First-principles data

monoclinic CsTlWS<sub>4</sub> (P2<sub>1</sub>/m, No. 11); r²SCAN+rVV10; shear modulus G 7.5 GPa; E 20.0 GPa; Poisson ratio (ν) 0.33; ρ<sub>calc</sub> 5.09 g/cm^3; inverse volume compressibility 19.6 GPa; Ranganathan–Ostoja-Starzewski anisotropy index 2.0
orthorhombic TlGd<sub>2</sub>CuS<sub>4</sub> (Cmcm, No. 63); r2SCAN; electron effective mass along the a axis 0.38 m₀; effective mass of electrons along the crystallographic b axis 1.2 m₀; electron effective mass along c 8.4 m₀